Calculated properties

Crystal & Space group & Case & Functional & Remark & Result \\
\hline
Ru-Pt compound RuPt & R$\bar{3}$m, #166 & (10$\bar{1}$1) surface plane, 7.0 Å thick film & HSE12s & - & near-Fermi-level density of states (DOS, window half-width ≈ 0.2 eV) 0.832 states/eV per atom \\
Fe-Rh-Al compound FeRh$_3$Al$_2$ & P4/mmm, #123 & - & DFT-r2SCAN & - & near-Fermi-level density of states (DOS, window half-width ≈ 0.2 eV) 0.350 states/eV per atom; near-E$_F$ spin polarization -47.42 %; maximum local spin moment 3.450 μB \\
Ag-Cu-Al compound AgCu$_2$Al & Pmmn, #59 & (001) surface plane, 14.0 Å thick film & DFT-HSE06 & - & near-Fermi-level density of states (DOS, window half-width ≈ 0.2 eV) 0.224 states/eV per atom \\
Ti$_3$C$_2$O & C2/m, #12 & (010) surface plane, 4.5 Å thick film & DFT-PBEsol & - & near-Fermi-level density of states (DOS, window half-width ≈ 0.2 eV) 0.331 states/eV per atom \\
Ti-V-Pd compound Ti$_4$VPd$_3$ & P4/mmm, #123 & - & HSE12 & - & near-Fermi-level density of states (DOS, window half-width ≈ 0.2 eV) 0.706 states/eV per atom \\
Cu$_3$GeO$_4$ & - & (010)-oriented slab, around 11 Å in thickness, indices relative to the ordered structure's axes & DFT-PBEsol & doubtful & near-Fermi-level density of states (DOS, window half-width ≈ 0.2 eV) 0.532 states/eV per atom \\
La-Ir-Sn compound La$_6$IrSn$_2$ & P$\bar{6}$2m, #189 & - & OFR2 & - & near-Fermi-level density of states (DOS, window half-width ≈ 0.2 eV) 1.393 states/eV per atom \\
ordered Hf$_{0.5}$Zr$_{1.5}$N & Amm2, #38 & (010) surface plane, 15.2 Å thick film & r2SCAN+SOC & - & near-Fermi-level density of states (DOS, window half-width ≈ 0.2 eV) 0.578 states/eV per atom \\
Ti$_2$CAs & R$\bar{3}$m, #166 & - & BEEF-vdW & - & near-Fermi-level density of states (DOS, window half-width ≈ 0.2 eV) 0.692 states/eV per atom; average band velocity magnitude at E$_F$ 3.084 10⁵ m/s \\
Ag-Al compound AgAl & P4/mmm, #123 & (100) surface plane, 10.0 Å thick film & DFT-HSE06 & doubtful & near-Fermi-level density of states (DOS, window half-width ≈ 0.2 eV) 0.419 states/eV per atom \\
barium chromium sulfide BaCrS$_3$ & P6$_3$/mmc, #194 & (10$\bar{1}$0) surface plane, 5.7 Å thick film & PBEsol+SOC & - & near-Fermi-level density of states (DOS, window half-width ≈ 0.2 eV) 0.653 states/eV per atom; maximum local spin moment 1.844 μB; maximum absolute local orbital moment 0.017 μB \\
calcium gold antimonide Ca$_2$Au$_6$Sb & P$\bar{3}$m1, #164 & (10$\bar{1}$0) surface plane, 5.5 Å thick film & DFT-PBEsol & doubtful & near-Fermi-level density of states (DOS, window half-width ≈ 0.2 eV) 0.446 states/eV per atom \\
palladium indium antimonide Pd$_2$InSb & P2$_1$/c, #14 & (001) surface plane, 6.1 Å thick film & DFT-HSE06 & - & near-Fermi-level density of states (DOS, window half-width ≈ 0.2 eV) 0.198 states/eV per atom \\
Pd-Ga-Sn compound PdGa$_3$Sn & P2$_1$/m, #11 & (010) surface plane, 7.8 Å thick film & DFT-r2SCAN & - & near-Fermi-level density of states (DOS, window half-width ≈ 0.2 eV) 0.262 states/eV per atom \\
lithium iridium oxide Li$_4$IrO$_5$ & I4/m, #87 & (001) surface plane, 7.8 Å thick film & DFT-HSE06 & - & near-Fermi-level density of states (DOS, window half-width ≈ 0.2 eV) 0.414 states/eV per atom \\
CoB & I41/amd & (110) surface, 6.2 Å film & DFT-PBEsol & - & near-Fermi-level density of states (DOS, window half-width ≈ 0.2 eV) 0.680 states/eV per atom \\